## Bi2In2Sb2Te9 [Cm]
HSE06+D3(BJ) results
remark: doubtful: it includes the strain energy of another functional's geometry
ΔEf: -0.2 eV atom⁻¹

## Ga11 Ti4 Zn1 [P4mm]
r²SCAN-L results
remark: doubtful: it includes the strain energy of another functional's geometry
ΔEf: -0.3 eV atom⁻¹

## Y2Rh3Si [P63/mmc]
GGA-PBEsol results
ΔEf: -1.0 eV atom⁻¹

## Au4 La1 [I4/mmm]
optB88-vdW results
remark: doubtful: it includes the strain energy of another functional's geometry
ΔEf: -0.6 eV atom⁻¹

## Al1 Ni2 Pt3 [Cmmm]
r²SCAN results
remark: doubtful
ΔEf: -0.5 eV atom⁻¹

## ordered Ta0.25Nb0.75Pd2 [Immm]
GGA-PBEsol results
remark: doubtful: it relaxed to a cell whose proportions differ from the given one's by over 8%
ΔEf: -0.4 eV atom⁻¹

## ScMoB2 [Amm2]
HSE06 results
remark: doubtful: it includes the strain energy of another functional's geometry
ΔEf: -0.6 eV atom⁻¹

## LiCu3AgZn4 [Imm2]
r²SCAN+SOC results
ΔEf: -0.1 eV atom⁻¹

## S1 Sb1 Sc2 [Pnma]
WC results
remark: doubtful: it includes the strain energy of another functional's geometry
ΔEf: -1.6 eV atom⁻¹

## Zr4Ta2Si5 [C2/m]
HSE06 results
ΔEf: -0.5 eV atom⁻¹

## C4 Nb1 Ta1 Ti2 [P4mm]
MACE-MPA-0 (machine-learned potential) results
ΔEf: -0.8 eV atom⁻¹

## Ag5 Au2 Pd1 [Pbam]
PET-OMat-S (machine-learned potential) results
ΔEf: -0.1 eV atom⁻¹

## ordered GaP0.2As0.8 [Imm2]
r²SCAN results
ΔEf: -0.5 eV atom⁻¹

## Ag4 Cu3 [C2/m]
vdW-DF-cx results
remark: doubtful: it includes the strain energy of another functional's geometry
ΔEf: 0.1 eV atom⁻¹

## Zr8Ni2AlGa [P422]
LDA results
remark: doubtful: it includes the strain energy of another functional's geometry
ΔEf: -0.3 eV atom⁻¹

## DyAu2Al2 [P4/nmm]
PET-OMat-S (machine-learned potential) results
ΔEf: -0.7 eV atom⁻¹

## Ti2NbIn [Cmcm]
PET-OMat-S (machine-learned potential) results
ΔEf: -0.2 eV atom⁻¹

## YSc2N3 [Cmcm]
r²SCAN results
ΔEf: -2.0 eV atom⁻¹

## Al16 Rh7 Ti6 [Fm-3m]
r²SCAN-L results
ΔEf: -0.7 eV atom⁻¹

## Cu1 Hf1 Sc1 [P4/nmm]
WC results
remark: doubtful: it includes the strain energy of another functional's geometry
ΔEf: -0.1 eV atom⁻¹

## Ag3 Al1 [C2/m]
OFR2 results
remark: doubtful: it includes the strain energy of another functional's geometry
ΔEf: -0.1 eV atom⁻¹

## Ru6 V5 Zn1 [Cmmm]
LDA results
remark: doubtful: it includes the strain energy of another functional's geometry
ΔEf: -0.3 eV atom⁻¹

## Fe4 Pd2 Pt3 [C2/m]
BEEF-vdW results
remark: doubtful: it includes the strain energy of another functional's geometry
ΔEf: -0.1 eV atom⁻¹

## Ba2 C1 I2 N2 [C2/m]
PET-OMAD-S (machine-learned potential) results
ΔEf: -1.3 eV atom⁻¹

## ordered In0.25Ga0.75Se [P2/m]
rVV10 results
ΔEf: -0.5 eV atom⁻¹

## BaV2O6 [P21/c]
r²SCAN results
ΔEf: -2.8 eV atom⁻¹
measured: BaV2O6 (C222): formation enthalpy -2282 kJ/mol (298 K)

## InGa5Al4P6Sb4 [C2]
SevenNet-0+D3(BJ) (machine-learned potential) results
ΔEf: -0.3 eV atom⁻¹

## Pt2ZnGe2 [P-3m1]
LDA results
remark: doubtful: it includes the strain energy of another functional's geometry
ΔEf: -0.3 eV atom⁻¹

## Co1 Pd1 Pt1 V1 [I-4m2]
SevenNet-l3i5 (machine-learned potential) results
ΔEf: -0.3 eV atom⁻¹

## Au4 Pt1 Sc5 [P4/mmm]
r²SCAN+SOC results
remark: doubtful: it includes the strain energy of another functional's geometry
ΔEf: -1.0 eV atom⁻¹

## Y6SiS5 [C2/m]
LAK results
remark: doubtful: it includes the strain energy of another functional's geometry
ΔEf: -2.0 eV atom⁻¹

## Co1 I1 Te1 [P21/m]
r²SCAN+rVV10 results
ΔEf: -0.3 eV atom⁻¹